Relaxed structures from a DFT study of the gas-phase addition MoO2(acac)2 + N2H4 → MoO(NH2NH)(acac)2(OH); acac: acetylacetonate

They can include metastable forms and fragments. Learned potentials proposed many of the starting structures.

A free molecule (10 C, 18 H, 1 Mo, 2 N and 6 O atoms, singlet), relaxed in ωB97X-D3(BJ):
37
pbc="F F F"
Mo 1.525 -0.718 0.756
C 1.14 -1.416 -3.569
H 1.807 -2.291 -3.59
H 0.106 -1.792 -3.514
H 1.267 -0.832 -4.489
C 1.432 -0.608 -2.333
O 1.338 -1.262 -1.234
C 1.77 0.739 -2.431
H 1.813 1.193 -3.42
C 2.119 1.526 -1.314
C 2.53 2.963 -1.509
H 2.581 3.246 -2.568
H 1.803 3.607 -0.991
H 3.508 3.123 -1.031
O 2.128 1.124 -0.115
C -1.826 -0.211 -1.264
H -1.327 0.59 -1.831
H -2.897 -0.232 -1.508
H -1.375 -1.168 -1.571
C -1.57 -0.026 0.215
O -0.352 0.264 0.532
C -2.618 -0.158 1.105
H -3.61 -0.322 0.68
C -2.547 -0.071 2.541
C -3.877 -0.078 3.275
H -3.708 -0.016 4.358
H -4.499 0.768 2.945
H -4.429 -1.002 3.039
O -1.507 0.003 3.22
N 1.668 0.539 2.353
H 0.949 1.248 2.203
N 1.027 -0.602 2.771
H -0.009 -0.516 2.931
H 1.566 -1.175 3.409
O 0.484 -2.336 0.938
H 0.52 -2.809 0.096
O 3.07 -1.29 0.917

The reactants' complex (10 C, 18 H, 1 Mo, 2 N and 6 O atoms, singlet), relaxed in ωB97X-D3(BJ):
37
pbc="F F F"
Mo -1.588 0.744 0.115
C -2.909 -2.304 -2.561
H -3.9 -2.25 -2.086
H -2.662 -3.351 -2.782
H -2.963 -1.73 -3.498
C -1.897 -1.663 -1.653
O -2.15 -0.412 -1.398
C -0.804 -2.361 -1.183
H -0.696 -3.405 -1.476
C 0.254 -1.758 -0.436
C 1.468 -2.567 -0.078
H 2.368 -1.942 -0.167
H 1.348 -2.848 0.983
H 1.567 -3.474 -0.689
O 0.225 -0.564 -0.046
C 1.393 2.64 -2.68
H 1.577 1.719 -3.254
H 0.684 3.25 -3.26
H 2.335 3.188 -2.551
C 0.753 2.267 -1.367
O -0.352 1.67 -1.434
C 1.396 2.601 -0.147
H 2.357 3.113 -0.185
C 0.832 2.353 1.093
C 1.516 2.772 2.364
H 1.72 1.876 2.972
H 0.835 3.413 2.944
H 2.454 3.308 2.172
O -0.302 1.759 1.282
O -2.766 1.911 -0.06
O -2.127 -0.251 1.356
N 0.531 -0.746 3.072
H 0.939 -0.504 2.176
H -0.184 -0.041 3.234
N -0.08 -2.029 2.895
H -0.149 -2.463 3.807
H -1.021 -1.92 2.524
